Calculated properties

monoclinic ZnInGaTe4 (C2)
functional: DFT (PBEsol)
remark: doubtful: it relaxed to a cell whose proportions differ from the given one's by over 8%
computed E_g^dir: 0.943 eV

tetragonal CoSn3 (P4_2/mnm)
functional: DFT (PBE)
magnetic moment: 0.2 μB per atom

rutile GeO2 (P42/mnm), +1.5% biaxial strain in the (001) plane
functional: DFT (PBE)
strain component in the direction normal to (001): -0.853 %

monoclinic Co2Pt2PdNi (C2/m), -1% biaxial strain in the (001) plane
functional: DFT (PBE)
a: 8.201 Å
b lattice parameter: 3.776 Å
unit-cell edge length c: 5.336 Å
ρ: 14.08 g/cm3
⟨d_NN⟩: 2.616 Å
distance from platinum to the closest atom in its first coordination shell: 2.619 Å

tetragonal CuSnO2 (P4mm)
functional: PBE+D3(BJ)
near-Fermi-level density of states (DOS, window half-width ≈ 0.2 eV): 0.432 states/eV per atom
⟨v_F⟩: 3.308 10⁵ m/s

rhombohedral InGaO3 (R3c), +3% biaxial strain in the (0001) plane
functional: DFT (PBEsol)
ε_s: 18

tetragonal TaNiAl2 (I4/mmm), at 6 GPa
functional: PET-OMAD-S (machine-learned potential)
remark: doubtful: it relaxed to a cell whose proportions differ from the given one's by over 8%
V/N: 14 Å^3/atom

rhombohedral LuNiFeO4 (R3m), +3.6% biaxial strain in the (0001) plane
functional: r2SCAN meta-GGA
near-Fermi-level density of states (DOS, window half-width ≈ 0.2 eV): 0.359 states/eV per atom
degree of spin polarisation around E_F: -84.82 %
largest on-site spin moment: 4.071 Bohr magnetons

tetragonal iron (I4/mmm)
functional: DFT (PBE)
near-Fermi-level density of states (DOS, window half-width ≈ 0.4 eV): 1.282 states/eV per atom
largest on-site spin moment: 1.557 Bohr magnetons
experiment: Fe (γ (fcc)): ordered moment = 0.7 μB (for Fe, precipitates in fcc copper, 1.5-4.6 K, neutron diffraction)

triclinic HfPbGeSiO8 (P-1)
functional: DFT-LDA
V/N: 11 Å^3/atom

tetragonal GaN5O14 (I-4), +4.5% biaxial strain in the (001) plane, other dimensions held
functional: rev-vdW-DF2
strain energy E_s: 2.383 meV/atom
average in-plane stress (tensile positive): 1.188 GPa

hexagonal LiC (P6_3/mmc)
functional: DFT (PBEsol)
ρ: 1.435 g/cm3
experiment: LiC (orthorhombic, Immm): density = 1.31 g/cm³ (X-ray)